Calculated properties

* α-cristobalite SiO2(101) with 4.9 single silanols per nm², reaction O-H* + Si3H8 → O-SiH2(SiH3)* + SiH4 (first ligand exchange), 1.63 nm² cell: transition-state theory on HSE06-D3(BJ)//r2SCAN+rVV10 with a ωB97M-V cluster correction (remark: r2SCAN+rVV10 missed its lab check on barriers) log10 surface reaction rate constant (s⁻¹, from the adsorbed state, 300 °C) -4.2, log10 surface reaction rate constant (s⁻¹, from the adsorbed state, 400 °C) -1.9